Computed values

r²SCAN+D3(BJ) run on titanium oxybromide [Pmmn] finished: D(E) averaged from about 0.2 eV below to about 0.2 eV above E_F = 0.544 states/eV per atom
DFT-PBEsol run on (001) tetragonal tungsten disilicide surface [I4/mmm], film thickness 3.9 Å finished: D(E) averaged from about 0.2 eV below to about 0.2 eV above E_F = 1.125 states/eV per atom
DFT-PBEsol run on LiAg2Ga [Fm-3m], (110) surface, 6.8 Å film (remark: doubtful) finished: D(E) averaged from about 0.2 eV below to about 0.2 eV above E_F = 0.391 states/eV per atom
DFT-PBE run on Co, (0001) film, about 14 Å thick, with Ni for the outermost Co finished: D(E) averaged from about 0.2 eV below to about 0.2 eV above E_F = 1.101 states/eV per atom, spin polarisation near the Fermi level = -71.28 %, largest local magnetic moment (spin contribution) = 1.667 μB
DFT-PBE run on silicon carbide [P63/mmc] finished: D(E) averaged from about 0.2 eV below to about 0.2 eV above E_F = 0.112 states/eV per atom
DFT-PBEsol run on γ-TiCu [P4/nmm], (101) surface, 13.8 Å film finished: D(E) averaged from about 0.2 eV below to about 0.2 eV above E_F = 0.834 states/eV per atom
AM05 run on (010) ordered Ta0.5Nb0.5 surface [Cmme], film thickness 9.4 Å finished: D(E) averaged from about 0.2 eV below to about 0.2 eV above E_F = 1.380 states/eV per atom
DFT-r2SCAN run on (001) Ge2MnRe surface [P21], film thickness 9.6 Å finished: D(E) averaged from about 0.2 eV below to about 0.2 eV above E_F = 0.465 states/eV per atom, spin polarisation near the Fermi level = -0.93 %, largest local magnetic moment (spin contribution) = 3.226 μB
DFT-PBEsol run on LuNi4P2 [P42/mnm], (001) surface, 5.3 Å film finished: D(E) averaged from about 0.2 eV below to about 0.2 eV above E_F = 0.959 states/eV per atom
DFT (LDA) run on (100) Cu2IN surface [I-4m2], film thickness 5.3 Å finished: D(E) averaged from about 0.2 eV below to about 0.2 eV above E_F = 0.585 states/eV per atom
DFT-PBE run on (110) rock-salt lutetium monosulfide surface [Fm-3m], film thickness 11.3 Å (remark: doubtful) finished: D(E) averaged from about 0.2 eV below to about 0.2 eV above E_F = 0.467 states/eV per atom
DFT (LDA) run on (11-20) Al2NP surface [R-3m], film thickness 7.8 Å finished: D(E) averaged from about 0.2 eV below to about 0.2 eV above E_F = 0.268 states/eV per atom
DFT-r2SCAN run on (110) SnTe4W surface [Imma], film thickness 11.1 Å (remark: doubtful: the cells may differ in a second way, such as a distortion that only some of them made, so their differences needn't come from the stated change) finished: D(E) averaged from about 0.2 eV below to about 0.2 eV above E_F = 0.332 states/eV per atom
DFT (LDA) run on vanadium dioxide(R), (100) surface, film thickness 11.4 Å (remark: doubtful) finished: D(E) averaged from about 0.2 eV below to about 0.2 eV above E_F = 0.672 states/eV per atom
DFT (LDA) run on AuMg3 [P63/mmc] finished: D(E) averaged from about 0.2 eV below to about 0.2 eV above E_F = 0.282 states/eV per atom
WC run on (001) rock-salt hafnium carbide surface [Fm-3m], film thickness 13.8 Å finished: D(E) averaged from about 0.2 eV below to about 0.2 eV above E_F = 0.126 states/eV per atom
PBE+D4 run on InSbTe3 [R3m] (remark: doubtful) finished: D(E) averaged from about 0.2 eV below to about 0.2 eV above E_F = 0.179 states/eV per atom
DFT-PBEsol run on (110) ordered Mg0.5Hg0.5S surface [P4/mmm], film thickness 10.9 Å (remark: doubtful) finished: D(E) averaged from about 0.2 eV below to about 0.2 eV above E_F = 0.177 states/eV per atom
revPBE run on fluorite-type CoSi2 [Fm-3m], (111) surface, 9.2 Å film finished: D(E) averaged from about 0.2 eV below to about 0.2 eV above E_F = 0.692 states/eV per atom
DFT-r2SCAN run on (10-10) beta-diniobium nitride surface, film thickness 4.6 Å finished: D(E) averaged from about 0.2 eV below to about 0.2 eV above E_F = 0.676 states/eV per atom
revPBE run on (10-10) AgLi surface [P63/mmc], film thickness 7.6 Å finished: D(E) averaged from about 0.2 eV below to about 0.2 eV above E_F = 0.314 states/eV per atom
optB86b-vdW run on Pt2Mo-type VNi2 [Immm], (010) surface, 8.8 Å film finished: D(E) averaged from about 0.2 eV below to about 0.2 eV above E_F = 1.277 states/eV per atom
DFT-r2SCAN run on IrMn3 [P63/mmc] finished: D(E) averaged from about 0.2 eV below to about 0.2 eV above E_F = 1.049 states/eV per atom
DFT-r2SCAN run on (110) alpha-thorium disilicide surface, film thickness 7.2 Å finished: D(E) averaged from about 0.2 eV below to about 0.2 eV above E_F = 0.480 states/eV per atom